Ca2HfS4 [Cmmm] by r²SCAN with spin–orbit coupling -> spin-orbit split-off energy 0.13 eV, SOC-induced valence-band spin splitting 0.00 meV, spin-splitting parameter α of the valence band 0.00 eV Å, conduction-band spin splitting Δc 0.00 meV, spin-splitting parameter α of the conduction band 0.00 eV Å